| Formula | Space group | Case | Method | Remark | Result |
|---|---|---|---|---|---|
| overlayer of CH on Al-terminated Ni2Al3(10-11) | - | supercell area of 1.21 nm² | rev-vdW-DF2 | lies above a mixture of thinner and denser layers in rev-vdW-DF2 | work function at an adsorbate density of 9.1 nm⁻² 3.77 eV; mean atoms-in-molecules (Bader) net charge per adsorbate at 9.1 per square nanometre -2.13 e |
| an adlayer of MeCp on Ir(100) | - | 1.19 nm² cell | rev-vdW-DF2 | a forced packing, past saturation | work function at an adsorbate density of 4.2 nm⁻² 3.78 eV; mean atoms-in-molecules (Bader) net charge per adsorbate at 4.2 per square nanometre -0.26 e |
| Au(111) slab, initially bare, with O surface coverage of 3.4 atoms per square nanometre | - | 0.87 nm² supercell | r²SCAN+rVV10 | a rebuilt layer, which a real surface needn't reach; this method missed its lab check on level shifts | φ 5.72 eV; work function change relative to the unmodified surface 0.45 eV |
| Cu2Al3 | P-3m1 | free-standing 0.74 nm diameter [2-1-10] nanowire, 12 atoms per repeat, as Al7Cu5 | RPBE on rescaled r²SCAN geometries | this method missed its lab check on elements' work functions; partly reconstructed from the ideal cut; may not be converged in k-points | electron work function 4.13 eV |
| CO* on Rh(100) | - | supercell area of 1.16 nm² | rev-vdW-DF2 | a forced packing, past saturation | work function at an adsorbate density of 15.5 nm⁻² 7.06 eV; mean atoms-in-molecules (Bader) net charge per adsorbate at 15.5 per square nanometre -0.13 e |
| Al(CH3) adsorbed on Al/Ru-terminated RuAl(110) | - | supercell area of 1.01 nm² | rev-vdW-DF2 | - | work function at an adsorbate density of 1.0 nm⁻² 4.72 eV; mean atoms-in-molecules (Bader) net charge per adsorbate at 1.0 per square nanometre 1.04 e; work function at an adsorbate density of 6.9 nm⁻² 4.61 eV; mean atoms-in-molecules (Bader) net charge per adsorbate at 6.9 per square nanometre 1.06 e; work function at an adsorbate density of 7.9 nm⁻² 4.64 eV; mean atoms-in-molecules (Bader) net charge per adsorbate at 7.9 per square nanometre 1.08 e |
| tantalum disilicide (TaSi2) | P6_222 | isolated 0.22 nm thick (0001) slab, 1-atom-thick layer | PBEsol on rescaled r²SCAN geometries | this method missed its lab check on elements' work functions; the relaxation wasn't fully converged | electron work function 4.88 eV |
| TiSi2 | Cmcm | free-standing 1.51 nm diameter [001] nanowire, 45 atoms per repeat, as Ti15Si30 | DFT (r2SCAN) | this method missed its lab check on elements' work functions; magnetic here, unlike the bulk, perhaps spuriously | electron work function 4.38 eV |
| Pd2Al3 | P-3m1 | free-standing 1.03 nm thick (0001) film, 10 atomic layers, both faces Al-terminated and cut 1.02 Å above the next Pd layer | PBEsol on rescaled r²SCAN geometries | this method missed its lab check on elements' work functions | electron work function 4.17 eV |